DFT results

When KGa4AlSnP6 [P3m1, #156] (temperature: 300) is calculated with hybrid DFT (HSE06), the lattice thermal conductivity along c at 300 K by the Boltzmann equation in HSE06 is 2.28 W/(m K).

We ran hybrid DFT (HSE06) on RhTaO4 [I4_1md, #109] (temperature: 300) and found that its lattice thermal conductivity along c at 300 K by the Boltzmann equation in HSE06 is 18.21 W/(m K).